DFT (r2SCAN) predicts that the Pd atom at a Σ9 [1$\bar{1}$0] asymmetric tilt boundary with (111)/($\bar{1}$$\bar{1}$5) boundary planes in fcc Cu (most stable site, solute coverage of 1 atom per 1.00 nm²) has a shortest Pd-Cu distance from the solute of 2.56 Å, a Bader charge of the Pd solute of -0.38 e and a Voronoi volume of the Pd solute of 13.2 Å³.